Simulation summary

We ran band alignment in G0W0 (on r2SCAN's bands) on Cs₃AuI₂(100) (Amm2, orthorhombic) (remark: about 3.0 eV more on a face of like energy; a learned potential puts a cut that couldn't be used 0.07 J/m² lower) and found that its quasiparticle barrier height min(Φ_e, Φ_h) from Si at the G_0W_0 level is -1.50 eV.